compound & space group & system & functional & remark & formation energy [eV/atom] & experiment \\
\hline
SnSiC2 & R3m & - & r2SCAN & doubtful: it includes the strain energy of another functional's geometry & 0.3 & - \\
hexagonal La2BiInO6 & P-6m2 & - & PBE & - & -2.4 & - \\
14H-silicon carbide & - & - & vdW-DF-cx & doubtful: it includes the strain energy of another functional's geometry & -0.3 & SiC (cubic, beta, F-43m): formation enthalpy -65.3 kJ/mol (298.15 K) \\
tetragonal BaSr2Ti3O9 & P4/mmm & - & PBE & doubtful: it includes the strain energy of another functional's geometry & -3.1 & - \\
tetragonal RbBiZr2O6 & P4/mmm & - & MACE-MPA-0+D3(BJ) (machine-learned potential) & - & -2.7 & - \\
orthorhombic titanium monosilicide & Cmmm & input structure: Amm2 (No. 38) & MACE-MPA-0 (machine-learned potential) & - & -0.5 & TiSi (Pnma): formation enthalpy -164.6 kJ/mol, or -0.853 eV/atom (298 K) \\
monoclinic SbVBr8 & P2 & - & SevenNet-l3i5+D3(BJ) (machine-learned potential) & - & -0.8 & - \\
hexagonal NbMoS2Se2 & P-6m2 & - & rev-vdW-DF2 & - & -1.0 & - \\